| Compound | Space group | Case | Functional | Remark | Ge donor ionization energy [eV] | Depth of the defect's deepest level from the nearer band edge [eV] |
|---|---|---|---|---|---|---|
| Mg2TlSn2As5 | P1, No. 1 | Ge at the Tl position | a hydrogen-like model (on r2SCAN+rVV10's band mass) | a hydrogen-like estimate | 0.01 | 0.01 |